Calculated properties

Ti2NiAg (Fm-3m, no. 225), keeping the Sc2NiAg lattice | PBEsol+SOC | density of states N(E) averaged over approximately EF ± 0.2 eV: 1.551 states/eV per atom | largest local spin magnetic moment μ_spin: 0.595 μ_B | magnitude of the largest atomic orbital magnetic moment: 0.017 μ_B
FeGa2Te4 (P-42m) | LDA (remark: not the ground state) | net magnetic moment μ: 0.56 μB/atom